formula  system  theory  remark  result
Sb:MgZnO₂ (Pmc2₁) at [Sb] = 6.6×10²⁰ cm⁻³, i.e. 3.12% of the Mg sites  ordered alloy supercell, periodic charge-neutral doping, pristine r2SCAN lattice constants, SOC not included  r²SCAN  not checked against measurements  change in energy with doping of the lowest level arising from valence band edge splitting -0.259 eV; spectral weight of the lowest VBM-derived level 13 %; energy shift upon doping of the second-lowest component of the split valence band maximum 0.012 eV; second-lowest-sublevel spectral weight of the split valence band edge E_v 49 %; ΔE_VB of the third-lowest split valence band edge level on doping 0.056 eV; spectral weight of the third-lowest level into which the valence band edge splits 31 %
InGaZnO4 (R3m) with Se on 1.56% of the O sites (7.7×10²⁰ cm⁻³)  crystal with Ga and Zn in separate layers, periodic array of neutral dopants, site beside 1 Ga and 3 Zn, at the undoped r2SCAN lattice, site symmetry 3m, no spin-orbit coupling  TASK on r²SCAN geometries  not checked against measurements; another form is close in energy, and other methods may prefer it; the valence band edge is ill-defined  change in energy with doping of the lowest level arising from valence band edge splitting -0.148 eV; spectral weight of the lowest VBM-derived level 61 %; energy shift upon doping of the second-lowest component of the split valence band maximum 0.426 eV; second-lowest-sublevel spectral weight of the split valence band edge E_v 28 %
2H-MoS2 (P63/mmc) with C on 2.08% of the S sites (7.7×10²⁰ cm⁻³)  bulk layered crystal, periodic array of neutral dopants, at the undoped r2SCAN+rVV10 lattice, no spin-orbit coupling  r²SCAN on r²SCAN+rVV10 geometries  not checked against measurements; the valence band edge is ill-defined  change in energy with doping of the lowest level arising from valence band edge splitting -0.198 eV; spectral weight of the lowest VBM-derived level 70 %; energy shift upon doping of the second-lowest component of the split valence band maximum 0.504 eV; second-lowest-sublevel spectral weight of the split valence band edge E_v 25 %
heavily doped SiGe (F-43m) with 1.56% substitution of Si by Zn ([Zn] = 3.7×10²⁰ cm⁻³)  ordered alloy supercell, periodic charge-neutral doping, pristine r2SCAN lattice constants, SOC not included  TASK on r²SCAN geometries  not checked against measurements  change in energy with doping of the lowest level arising from valence band edge splitting -0.412 eV; spectral weight of the lowest VBM-derived level 21 %; energy shift upon doping of the second-lowest component of the split valence band maximum 0.203 eV; second-lowest-sublevel spectral weight of the split valence band edge E_v 78 %
3C-SiC (F-43m) with Mn on 3.12% of the Si sites (1.5×10²¹ cm⁻³)  periodic array of neutral dopants, at the undoped r2SCAN lattice, no spin-orbit coupling  TASK on r²SCAN geometries  not checked against measurements  doping-induced shift of the lowest level of the split valence band edge (majority spin) -0.196 eV; spectral weight carried by the lowest level split from the top of the valence band, for majority spin 80 %; majority-spin VB edge shift (doped − undoped), second-lowest split level 1.378 eV; share of the valence-band-edge spectral weight in its second-lowest split component (majority spin) 14 %
heavily Bi-doped diamond (Fd-3m, doping concentration 2.8 × 10²¹ cm⁻³, 1.56% of C lattice sites)  neutral dopants in a periodic supercell, undoped r2SCAN lattice parameters, without SOC  HSE06 on r²SCAN geometries  not checked against measurements  change in energy with doping of the lowest level arising from valence band edge splitting -1.344 eV; spectral weight of the lowest VBM-derived level 19 %; energy shift upon doping of the second-lowest component of the split valence band maximum 0.301 eV; second-lowest-sublevel spectral weight of the split valence band edge E_v 75 %